Computed values

Calculations on CsSrTlCl6 in P312 with GW (G₀W₀@HSE06) yield a calculated bandgap energy of 5.52 eV.
With MVS, we obtain for Nb8Ag in I4/mmm (-1% biaxial strain in the (001) plane) a calculated bandgap energy of 0.00 eV.
With DD-r2SCANH+SOC, we obtain for CdZn4SeTe4 in Imm2 a calculated bandgap energy of 1.99 eV.
With DFT-PBEsol, we obtain for MgZrIrIn in F-43m ((001)-plane biaxial strain: +3%, cell clamped out of plane) a calculated bandgap energy of 0.61 eV.